Simulation summary

crystal, system, functional, remark, 0/-1 trap level above the Si0.25Ge0.75 valence band edge [eV]
interstitial H near the interface of SiO2 on relaxed Si0.25Ge0.75(001), "1.2 Å into the amorphous SiO2 from interface 2, bonded to 1 Ge at charge +1, bonded to 1 Si at charge -1", HISS, one site in one model; a metastable level in HSE06; its rebonding leaves an atom further out short of a bond; its depth differs with its charge; the same calculation in HSE06 missed its lab check, 0.31